Calculated properties

Mn3SrBr8 (space group R-3m, #166) by r²SCAN+U+rVV10 → net magnetization 0.0 μ_B/atom
NiSiAsO (space group P4/nmm, #129) by DFT-r2SCAN → net magnetization 0.0 μ_B/atom
NpIn3F7 (space group Cm, #8) by DFT-r2SCAN → net magnetization 0.3 μ_B/atom
VPd8Zn2 (space group C2/m) by DFT-r2SCAN → net magnetization 0.0 μ_B/atom
Pd4MnSr2As3 (space group P-4m2, #115) by DFT-r2SCAN → net magnetization 0.0 μ_B/atom
hauerite (manganese disulfide) by DFT-r2SCAN → net magnetization 0.0 μ_B/atom
NpCaLi2Cl8 (space group P-1, #2) by r²SCAN+rVV10 → net magnetization 0.2 μ_B/atom
ScSr2As2 (space group Ibam, #72) by r²SCAN+rVV10 → net magnetization 0.0 μ_B/atom